Calculated properties

V_Ge near the SiO2/Si0.5Ge0.5(001) interface with Si0.5Ge0.5 coherently strained to Si, at a depth of 3.3 Å in the Si0.5Ge0.5 from interface 2, with 2 Ge + 2 Si as nearest neighbors by TASK (remark: one site in one model; shallow levels aren't counted; a nearby site is lower; a lower state of another sort isn't counted) => stable charge state for E_F from E_V to E_C in Si0.5Ge0.5 -1 e
a Si dangling bond (backed by one Ge, one O and one Si) with added O near the interface of HfO2/SiO2 on Si0.5Ge0.5(001) strained to Si, 0.6 Å into the Si0.5Ge0.5 from interface 1, the upper (001) face of Si0.5Ge0.5 against SiO2 by HISS (remark: one site in one model; shallow levels aren't counted; a lower structure may be missing; the passivant also bonds to other atoms) => stable charge state for E_F from E_V to E_C in Si0.5Ge0.5 -1 e